Computed values

When rhombohedral Bi2O6PbSn (space group R-3) is calculated with PBEsol, the effective mass of electrons is 0.71 m0.

When a free-standing 2D crystal of AlCdGaS4 (fixed AlGaMgS4 cell) is calculated with WC (remark: doubtful), the work function φ is 6.47 eV.